* Ti substituting for Co at the coincidence interface of Si-terminated CoSi2(111) with Ti(0001), interfacial solute density of one atom per 0.86 nm², 7:12 surface cells in coincidence at 10.9°, titanium layer strained by -2.2% and -2.2%: GGA-PBEsol (remark: the same calculation in r2SCAN missed its lab check; an idealized interface, with no sites tried inside the Ti; the partner has distorted; the interface was relaxed in a higher electronic state; the conductor would break within itself first) solute-induced change in the work of separation per solute atom in the Rice-Wang model, solute on the CoSi2 side after fracture (negative = embrittling) -0.05 eV
* gaseous SiH(NHMe), name: hydrido(methylamido)silicon: G0W0@ωB97X-D3(BJ)//ωB97X-D3(BJ) (remark: not checked against measurements) BE of occupied level 8 (levels counted from the highest, degeneracies grouped) 22.3 eV, BE of occupied level 9 (levels counted from the highest, degeneracies grouped) 27.7 eV
* (Ge2O)≡Sb in place of (Ge2O)≡Ge• near the HfO2/Ge(001) interface, 0.3 Å into the germanium from its lower (001) interface with HfO2 (interface 2): r²SCAN (remark: one site in one model; shallow levels aren't counted) charge state of lowest formation energy over the whole Ge band gap 0.00 e
* F occupying the oxygen site in a-Ga2O3, at the position of a host O atom formerly bound to Ga (1.83 Å), Ga (1.90 Å) and Ga (1.93 Å): DD-PBE0 (remark: a learned potential made the glass; not checked against measurements; one site in one model) Fermi level, counted upwards from the conduction band minimum, at which the ion takes two electrons and parts into a neutral O vacancy and a distant ion (charge +1) -0.75 eV
* O-deficient, In-doped monoclinic ZrO2 (P21/c), 6.25% of cation sites holding In and 1.56% of O sites empty for charge neutrality, epitaxial constraint: polar phase (001), biaxial strain +2%, orientation of lowest energy for this phase, 1 SQS, Zr30In2O63: LDA (remark: not checked against measurements) ΔE relative to the polar Pca2_1 film -67.8 meV per formula unit
* MoSSe bilayer in the midpoint stacking of AbA BcB and AbA CaC, layers S-Mo-Se (lower) and Se-Mo-S (upper) counted from the bottom, 2 GPa out-of-plane compression, bottom-to-top site notation, anions capitalized: rev-vdW-DF2 (remark: not checked against measurements; sensitive to the choice of valence shells) generalized stacking fault energy (enthalpy) relative to AbA BcB 27.54 meV per unit cell, interlayer gap Δz between the interfacial atomic planes 3.109 angstrom
* beta-Si3N4, Tc-for-Si substitution (TcSi), M_tot = 0 μ_B at q = -1, M_tot = 1 μ_B at q = -2: HISS (remark: this method missed its lab check) E(2−/−) - E_VBM 5.24 eV, E_CBM - E(2−/−) 1.38 eV
* free-standing (100) slab of nonpolar orthorhombic (Pbcn) ZrO2 with 6 cation layers, indexing cell 5.0 Å × 5.6 Å × 5.2 Å, H2O uptake of 1 per 29 Å² per side: LDA on r²SCAN+rVV10 geometries (remark: the same calculation in r2SCAN+rVV10 missed its lab check; the Pbcn crystal isn't quite a minimum; the bare film is only metastable) binding energy per adsorbed H2O relative to the pristine film (negative for favorable binding) -2.500 eV
* the reaction SiH3Cl* → SiH3* + Cl* on Si-terminated CoSi2(111) precovered with 2.7 Me-amd per nm², 1.49 nm² cell, Me-amd: N,N'-dimethylacetamidinate: optB88-vdW//rev-vdW-DF2 (remark: the same calculation in rev-vdW-DF2 missed its lab check on clean surfaces' barriers; the layer has a lower arrangement that the search missed; the saddle is mainly another motion than the bond's breaking; the clean surface's cell may differ in width; it binds differently on the clean surface) ΔE_TS relative to the clean surface (gas-phase reference for both) -0.36 eV
* gas-phase ligand-exchange reaction GaH(CH3)2 + AlH3 → GaH2(CH3) + AlH2(CH3): transition-state theory with Eckart tunneling on ωB97M-V//ωB97X-D3(BJ) (remark: not checked against measurements; in ωB97M-V at 300 °C it's limited by collisions, so only an upper bound; overstated, as the saddle lies below the reactants) log10(k_∞/cm³ molecule⁻¹ s⁻¹) at 100 °C -9.3, log10(k_∞/cm³ molecule⁻¹ s⁻¹) at 200 °C -9.3, log10(k_∞/cm³ molecule⁻¹ s⁻¹) at 300 °C -9.4, log10(k_∞/cm³ molecule⁻¹ s⁻¹) at 400 °C -9.6
* zinc-blende GaAs, Si-for-As substitution next to a Si-for-As substitution (SiAs–SiAs), ground-state structure at each charge state q: HSE06 lowest of the three principal elastic dipole components, charge -1, Fermi level pinned to the VBM (positive = lattice dilation) -5.0 eV, intermediate principal value of the elastic dipole tensor (positive = expansive) for charge state -1, Fermi level at the VBM 1.3 eV, elastic dipole tensor, max. principal value (q = -1, E_F at VBM, > 0 for expansion) 1.8 eV
* dimerized Si(100) slab (2×1 reconstruction, one terminal H per dimer atom), those unreacted Si-H bonds that were held in place (7 per cell) around the step Si-H* + AlMe3 → Si-AlMe2* + CH4, cell covering 1.2 square nanometres: finite-field PBEsol (remark: not checked against measurements; the product may have lower forms; each bond is taken as a local mode) total IR intensity of their stretching modes after the reaction step (electric field normal to the surface) 82 km/mol
* monoclinic HfO2, Se-for-O substitution (SeO), charge -1, spin 1/2, on the O site with 3 Hf at a mean 2.08 Å, about C1 symmetry, nucleus: Hf with 7 O at 2.04 to 2.26 Å, 6.71 Å from the atom with the most spin: PBEsol on HSE06 geometries spin density integrated over the atom's Voronoi cell 0.005 electrons
* 2H-AlN, Ge-for-Al substitution next to an O-for-N substitution (GeAl–ON), charge +1, spin 1/2, about Cs symmetry, nucleus: Al with 4 N at 1.87 to 1.90 Å, 6.31 Å from the atom with the most spin, mean of 2 alike: r²SCAN on HSE06 geometries (remark: this charge is never the stable one) ²⁷Al C_Q 2.02 MHz, spin density integrated over the atom's Voronoi cell 0.002 electrons
* amorphous Ga-Zn mixed oxide with a molar Ga-to-Zn ratio of 1:1, Zn atom (with a share of the trapped electrons; neighbours O at 1.95, 1.98 and 2.03 Å; nearest metal Zn at 2.48 Å; 2.08 Å from the defect) at an O vacancy (charge 0; the missing O was bonded to 1 Ga and 3 Zn; nearest metals Zn at 1.4 Å, Zn at 1.8 Å, Zn at 2.1 Å, Ga at 2.2 Å and Ga at 3.5 Å): r²SCAN (remark: a learned potential made the glass) change in atomic-sphere s occupancy Δn_s (same atom, with the defect minus without) 0.04
* an As dangling bond (backed by two Ga and one In) near the interface of Al2O3 on In0.5Ga0.5As(110), 1.0 Å into the In0.5Ga0.5As from interface 1, the upper (110) face of In0.5Ga0.5As against Al2O3, total charge 0, reaction: among the atoms of As• + HF, a step that breaks As-H and forms As-H: HISS (remark: one path at one site in one model; a more direct path may be much lower; not checked against measurements) reverse barrier 2.42 eV